compound & symmetry & case & functional & remark & result \\
\hline
Si2ON2 & Cmc21 & Ta on Si's site & DFT (r2SCAN) & this charge state isn't settled & tantalum Bader net charge at a total defect charge of +1 2.71 e; tantalum Bader net charge at a total defect charge of 0 2.33 e; tantalum Bader net charge at a total defect charge of -2 2.05 e; tantalum Bader net charge at a total defect charge of -4 1.91 e \\
hydroxylated monoclinic HfO2(-111), with 2.3 terminal OH and 2.3 bridging OH per nm² & - & C atom (bonded to 2 H, C and Si) of intact adsorbed Si(nPr)(OMe)3, coverage 0.76 per nm² & r2SCAN+rVV10 & - & length of the shortest carbon–hydrogen bond 1.09 Å; longest C-H bond distance 1.10 Å; C-C bond distance 1.53 Å; d_C-Si 1.89 Å; vertical position with respect to the top non-H surface atom prior to adsorption 1.8 Å \\
Al1 Pt1 & P2₁3 & Al randomly substituted for Pt, concentration 12% on the platinum sublattice, 6.2 per 100 sites overall & DFT (PBEsol) & - & atomic RMSD from ideal lattice sites 0.16 Å; largest principal strain against the perfect crystal at equal volume (in any cell, uncertain by up to 2 points) 0.5 % \\
an isolated pair of neutral As and I atoms & - & lowest electronic state found, head-on collision, by centre-of-mass energy & scalar-relativistic Hartree-Fock & not checked against measurements & turning-point distance for a collision energy of 1 eV 2.088 Å; turning-point distance for a collision energy of 3 eV 1.963 Å; turning-point distance for a collision energy of 10 eV 1.747 Å; turning-point distance for a collision energy of 30 eV 1.493 Å; turning-point distance for a collision energy of 100 eV 1.181 Å; turning-point distance for a collision energy of 300 eV 0.918 Å \\
third transition state in the aqueous cleavage of the Si-O bond of Si(OH)3-OSi(OH)3 (a cluster model of SiO2) by water (helped by NH4⁺) & - & 3 further explicit waters, etchant at 1 mol/L, associative path; at this point: H transfer & B3LYP-D4/C-PCM & - & length of the Si–O bond to the leaving group 1.890 Å; magnitude of the imaginary wavenumber 579 1/cm \\
deprotonation of aqueous [CeCl(H₂O)₇]³⁺ to give [CeCl(OH)(H₂O)₆]²⁺ and H⁺ & - & - & ωB97M-V/SMD//B3LYP-D4 with 12 explicit outer waters & this method missed its lab check; the method's mean absolute error on like measurements is 1.6 log units & acid ionization constant (pK_a) at 25 °C 0.3; ΔG°_rxn(25 °C) 1.7 kJ mol⁻¹ \\
amorphous In-Zn mixed oxide with a molar In-to-Zn ratio of 5:1 & - & In atom (bonded to 5 O at 2.08 to 2.24 Å) (the higher in coupling of 2 such), undefected host, quenched structure no. 2 & LAK on r2SCAN geometries & such values missed their lab check, which had only other elements; a learned potential made the glass & indium-115 quadrupolar coupling C_Q 283 MHz \\
β-Si₃N₄(0001) slab carrying 6.0 OH and 6.0 NH surface groups per nm² & - & reaction O-[C3H9Si]* + MoO2Cl2 → O-MoOCl2(O[C3H9Si])* at a full inhibitor layer of (dimethylamino)trimethylsilane (bound by SiMe3(NMe2) + H* → SiC3H9* + C2H7N; 2.0 per nm²), less one molecule per cell,, 1.50 nm² supercell & HSE06-D3(BJ)//r2SCAN+rVV10 & not checked against measurements; the slab has a lower form & reaction energy from the separated reactants to the adsorbed products -0.48 eV \\
polar o-Hf₀.₅Zr₀.₅O₂ co-doped on the cation sublattice with Ga (3.12%) and Ta (3.12%) & - & fully relaxed, single Hf₁₅Zr₁₅GaTaO₆₄ SQS & hybrid DFT (HSE06) & - & mean static dielectric constant at fixed strain 23.3; static dielectric constant for E ∥ a (long axis), clamped cell 19.8; low-frequency dielectric constant along [010], clamped cell 25.4; low-frequency dielectric constant along [001], the polar axis, at constant strain 24.8 \\
formation of CH₃N* and CH* from CH₃NCH* on (021)-oriented C49-TiSi₂ with silicon termination (axis convention a < c < b) & - & - & rev-vdW-DF2 & not checked against measurements & reaction energy for separately adsorbed reactants and products -1.06 eV \\
a-TiO₂ with a surface OH coverage of 4.1 per nm² & - & inhibitor layer of trimethoxy(propyl)silane (bound by Si(nPr)(OMe)3 + H* → SiC5H13O2* + CH4O), 1.46 nm² supercell & r2SCAN+rVV10 & this method missed its lab check on layers' densities and losses; one patch of a glass that a learned potential made; sensitive to the site & saturation coverage, until sites run out or further molecules gain over 0.8 eV less than the first 2.0 molecules per nm² \\
the Σ55 (756)[11-2] symmetric tilt grain boundary in fcc Rh & - & - & RPBE & the same calculation in r2SCAN missed its lab check & γGB 1.098 J m⁻² \\
amorphous In-Ga mixed oxide with a molar In-to-Ga ratio of 1:2 & - & O atom (neighbours Ga at 1.96 Å (which has 4 O), Ga at 2.01 Å (5 O), In at 2.14 Å (6 O), In at 2.48 Å (6 O); 2.43 Å from the defect) at an O vacancy (charge +1; the missing O was bonded to 3 Ga; nearest metals Ga at 1.6 Å, Ga at 1.9 Å, Ga at 2.2 Å, In at 3.2 Å and Ga at 3.7 Å) & LAK on r2SCAN geometries & a learned potential made the glass; this form is never the stable one in HSE06 & local s spin magnetization inside the PAW sphere 0.007 electrons; p-electron spin moment of the atom within its PAW sphere 0.042 electrons \\
H-terminated 4H-SiC(000-1) & - & neutral N atom on C's site, 0.98 nm² surface cell & r2SCAN+rVV10 & its electronic state is in doubt & Bader charge of the N atom (in the top atomic layer) -2.03 e \\
Ga1 In1 O4 Zn1 & P2/m & complex of tungsten on the indium site and a gallium vacancy defect, Ga and Zn ordered in rows, charge +2, spin 1, on the In site with 6 O at a mean 2.19 Å, about C1 symmetry, nucleus: Zn with 4 O at 1.92 to 2.00 Å, 4.09 Å from the atom with the most spin & DD-PBE0 on HSE06 geometries & - & net unpaired spin inside the atomic Voronoi polyhedron 0.017 electrons \\
freestanding (001)-oriented monoclinic ZrO₂ (P21/c) thin film with a thickness of 8 cation layers & - & 2 O replaced by 2 F apiece on each surface per 27 Å² cell & one-shot HSE06 on r2SCAN+rVV10 orbitals and geometries & not checked against measurements; the k-mesh can miss a band edge & Eea relative to the bulk conduction-band edge (mean of both sides) 4.76 eV \\